Computed values

monoclinic Sn3HfS2Se6 (P2/m), tellurium dopant on a sulfur site (TeS), sublattice concentration 1/4 | r²SCAN+D3(BJ) | lattice parameter along the a axis: 6.609 Å | length of lattice vector b: 3.789 Å | c-axis length: 12.49 Å | average nearest-neighbor distance at the 3-coordinate dopant site: 2.875 Å | ΔV_atom/V_atom: 2.772 %
Rb2TeBr4I2 (I4/m) | PBEsol | B_0: 11 GPa
MoSi2-type AlCr2, copper dopant on a chromium site (CuCr), sublattice concentration 1/18 | r²SCAN+rVV10 | substitution energy E_sub: 0.22 eV
L12 Pt3Ti, beryllium dopant on a platinum site (BePt), sublattice concentration 1/24 | r2SCAN | electronic DOS in a window of about ±0.4 eV centered on the Fermi energy: 0.826 states/eV per atom
tetragonal TaAuAg intermetallic (P4/nmm), (110)-oriented surface, film thickness 6.0 Å | r²SCAN+SOC | electronic DOS in a window of about ±0.2 eV centered on the Fermi energy: 0.503 states/eV per atom
tetragonal CaPdPtGe2 (calcium palladium platinum germanide) (I-4m2), gold dopant on a palladium site (AuPd), sublattice concentration 1/5 | HSEsol | electronic DOS in a window of about ±0.4 eV centered on the Fermi energy: 0.319 states/eV per atom
orthorhombic SrPtGa2Si (strontium platinum gallium silicide) (Fmm2) | PBEsol | atomic volume: 19.6 A^3/atom
trigonal ordered Ga0.75Al0.25P0.5Sb0.5 (11-20) (P3m1), film thickness 6.1 Å | r2SCAN | IP: 5.28 eV
Hf5Te4 (I4/m), Sc substituting for Hf (13-fold site), 1 in 15 | HSE06 | substitution energy E_sub: -0.57 eV
tetragonal KCr4O8 (potassium chromium oxide) (I4/m), neutral chromium vacancy (VCr), 26-atom supercell | SOGGA | electronic DOS in a window of about ±0.4 eV centered on the Fermi energy: 0.338 states/eV per atom | spin polarisation near the Fermi level: 97.26 % | total spin magnetic moment of the cell: 12 Bohr magnetons | largest atomic spin magnetic moment: 2.054 Bohr magnetons
rhombohedral Ba3MoWO9 (barium molybdenum tungsten oxide) (R3c) | r2SCAN | atomic volume: 14.8 A^3/atom
chalcopyrite AGSe, tellurium dopant on a selenium site (TeSe), sublattice concentration 1/16 | PET-OMAD-S (machine-learned potential) | substitution energy E_sub: 0.48 eV
cubic PtSi2 (platinum silicide) (Fm-3m) | PBEsol | B_0: 167 GPa
Ag5Zn2Ga4 (P-1), neutral Ag vacancy (site 2 of 3), 33-atom cell, from the pure elements | r2SCAN | ΔE_f: 0.48 eV
BaCdBiF (barium cadmium bismuth fluoride), (100)-oriented slab, thickness t ≈ 9 Å (ordered-cell indices), As substitution at the outermost Bi sites | AM05 | IP: 2.32 eV
orthorhombic Hf3Co2Si3 (hafnium cobalt silicide) (Cmcm) | r2SCAN | calculated energy band gap: 0.00 eV
LiSbF6 (R-3), (10-10) surface, 4.5 Å film | PBEsol+D3(BJ) | electron affinity: 6.37 eV
YScCu (I4mm), (110) surface, 11.7 Å film | r2SCAN | calculated energy band gap: 0.00 eV
triclinic In5Al2P7 (indium aluminum phosphide) (P1), silicon dopant on an indium site (SiIn) (site 2 of 5), sublattice concentration 1/10 | WC (remark: doubtful: it includes the strain energy of another functional's geometry) | substitution energy E_sub: 0.85 eV
In3Ga5Se6S2 (Pm), Si substituting for Ga (site 4 of 5), 1 in 10 | rVV10 (remark: doubtful) | total spin magnetic moment of the cell: 0.111 Bohr magnetons | largest atomic spin magnetic moment: 0.019 Bohr magnetons
cubic V3Ga2C (vanadium gallium carbide) (P4_132), aluminum dopant on a gallium site (Al(Ga)), sublattice concentration 1/8 | r2SCAN | lattice parameter along the a axis: 6.607 Å | average nearest-neighbor distance at the 12-coordinate dopant site: 2.681 Å | ΔV_atom/V_atom: 0.144 %
CeCoGeH (P4/nmm) | PBEsol | electronic DOS in a window of about ±0.2 eV centered on the Fermi energy: 1.306 states/eV per atom
TiFeCoGa (F-43m), (110) surface, 6.1 Å film | PBEsol | electronic DOS in a window of about ±0.2 eV centered on the Fermi energy: 1.065 states/eV per atom | spin polarisation near the Fermi level: -33.24 % | largest atomic spin magnetic moment: 1.510 Bohr magnetons
trigonal Cs2MgCrH6 (cesium magnesium chromium hydride) (P-3m1), neutral interstitial cesium (Cs(i)), 30-atom supercell | r2SCAN | largest displacement of a host atom: 1.384 Å
monoclinic Ga2SSeTe (Cm) | PBEsol | E_f: -0.47 eV/atom
BiSb3Se4Te2 (P1), Sn substituting for Sb (site 2 of 3), 1 in 9 | r²SCAN+D3(BJ) | lattice parameter along the a axis: 4.124 Å | length of lattice vector b: 7.175 Å | c-axis length: 10.21 Å | average nearest-neighbor distance at the 3-coordinate dopant site: 2.793 Å | ΔV_atom/V_atom: -0.815 %
orthorhombic ThTlAuSe3 (thorium thallium gold selenide) (Cmcm) | PBE0 | median of the optical transition energies: 5.574 eV
monoclinic TiMoSe4 (titanium molybdenum selenide) (Cm), 2D sheet, 1L | r²SCAN+D3(BJ) | energy of cleavage: 0.46 J m-2
tetragonal BaPd2Sb2 (barium palladium antimonide) (P4/nmm), (100)-oriented surface, film thickness 4.7 Å | r2SCAN | vacuum work function: 3.50 eV
ZrMo3S5Te3 (P3m1), neutral S interstitial, 36-atom cell | HSEsol (remark: doubtful) | total spin magnetic moment of the cell: 1.796 Bohr magnetons
trigonal SrRh2O6 (strontium rhodium oxide) (P-31m) | PBEsol+SOC | electronic DOS in a window of about ±0.4 eV centered on the Fermi energy: 0.770 states/eV per atom | largest atomic spin magnetic moment: 0.501 Bohr magnetons | largest magnitude of the atomic orbital moment μ_L: 0.010 Bohr magnetons
CaBe2Ge2-type Co2ThP2 (100), film thickness 8.0 Å | PBEsol | E_surf: 1.75 J m-2